Computed values

When the barium titanium oxide Ba4Ti11O26 in P1 is calculated with r2SCAN (remark: signs depend on the cell's orientation), the piezoelectric polarisation per unit strain, e11 is 0.40 C/m², the piezoelectric polarisation per unit strain, e12 is 0.26 C/m², the piezoelectric polarisation per unit strain, e13 is 0.17 C/m², the piezoelectric polarisation per unit strain, e14 is -0.06 C/m², the piezoelectric polarisation per unit strain, e15 is -0.03 C/m² and the piezoelectric polarisation per unit strain, e16 is -0.77 C/m². We ran PBEsol + spin-orbit coupling on Sc6Te2S in C2/m and found that its plasma energy ħω_p is 2.3 eV, its rms Fermi velocity is 0.25 ×10⁶ m/s, its N(E_F) for both spins is 0.66 per eV per atom, its λ_e-ph is 0.29, its transport e-ph coupling strength (λ_tr) is 0.33 and its median phonon energy weighted by α_tr²F(ω)/ω is 19 meV. We ran HSE06 on the zinc molybdenum fluoride ZnMoF6 in R-3 and found that its clamped-ion dielectric permittivity ε(∞) is 2.43, its n is 1.56, its linear birefringence is 0.023, its below-bandgap Fresnel reflectance is 0.048 and its electronic polarizability volume is 8.10 Å³ per formula unit. When intermetallic Mn7Pd9 in I4/mmm (at a temperature of 600 K) is calculated with r2SCAN (remark: metallic, and in good metals electrons carry most of the heat; by PBEsol, their part is 56 W/(m K) at 300 K; the lattice part leaves out scattering by electrons, so may be too high), the κ_lat (a axis) is 2.8 W/mK, the κ_lat (b axis) is 2.8 W/mK and the κ_L along c is 3.1 W/mK. We ran r2SCAN+U+rVV10 and HSE06 on Co(N2H5)2(SO4)2 in P-1 and found that its frequency ω of the strongest infrared-active mode is 3165 cm⁻¹, its infrared intensity I_IR of the strongest IR-active phonon is 2526 km/mol, its summed IR intensity ΣI_IR is 17186 km/mol and its ω_LO,max is 3462 cm⁻¹. We ran r2SCAN and r2SCAN+rVV10 on La3BiS6 in R-3 and found that its clamped-ion dielectric permittivity ε(∞) is 6.27, its ionic dielectric constant is 11.1, its n is 2.50, its linear birefringence is 0.097, its below-bandgap Fresnel reflectance is 0.184 and its electronic polarizability volume is 44.7 Å³ per formula unit. We ran PBEsol + spin-orbit coupling on the lanthanum iridium boride LaIr3B2 in P6/mmm and found that its energy of the highest-frequency phonon mode is 86 meV. We ran r2SCAN on the mercury cadmium telluride HgCd3Te4 in P-4m2 (remark: signs depend on the cell's orientation) and found that its SHG coefficient d31 is -139 pm/V. When intermetallic NiPt in R-3m is calculated with PBEsol, the a-axis resistivity at 300 K is 3.8 micro-ohm cm and the c-axis resistivity at 300 K is 6.5 micro-ohm cm. When intermetallic Mg3Pd4Zn in I4/mmm is calculated with r2SCAN, the phonon energy ħω below which 50% of the resistivity ρ(77 K) arises is 12 meV. We ran r2SCAN+rVV10 on W2Se3S in P-6m2 and found that its square root of the per-axis mean-square displacement (MSD) of W at 298 K is 0.064 Å, its square root of the per-axis mean-square displacement (MSD) of Se at 298 K is 0.071 Å and its square root of the per-axis mean-square displacement (MSD) of S at 298 K is 0.073 Å. When V2O3F in Cmcm (at a temperature of 600 K) is calculated with r2SCAN+U, the lattice thermal conductivity along the a axis within a single 100 nm grain is 7.4 W/mK, the grain-interior phonon thermal conductivity parallel to b at 100 nm grain size is 5.5 W/mK and the intragrain lattice thermal conductivity along c for a grain size of 100 nm is 10 W/mK. We ran r2SCAN+U on FeTi2O5 in Cmcm (at 300 K) and found that its cubic anharmonicity of the forces at classical thermal amplitudes as a percentage of the harmonic term is 14, its four-phonon share of heat-carrying phonon scattering in per cent is 8 and its Wigner coherence term as a percentage of total κ_L is 8. When rock-salt thorium monophosphide is calculated with PBEsol + spin-orbit coupling, the energy of the highest-frequency phonon mode is 37 meV. When the calcium bismuth palladium oxide CaBi2PdO6 in R3 (at a temperature of 300 K) is calculated with r2SCAN, the frequency at 50% cumulative lattice thermal conductivity is 47 cm⁻¹ and the frequency at 90% cumulative lattice thermal conductivity is 177 cm⁻¹. We ran r2SCAN on the sodium strontium aluminum phosphide NaSr2AlP3 in C2/m (at a temperature of 600 K) and found that its lattice thermal conductivity along the a axis within a single 100 nm grain is 0.61 W/mK, its grain-interior phonon thermal conductivity parallel to b at 100 nm grain size is 0.75 W/mK and its intragrain lattice thermal conductivity along c for a grain size of 100 nm is 0.62 W/mK.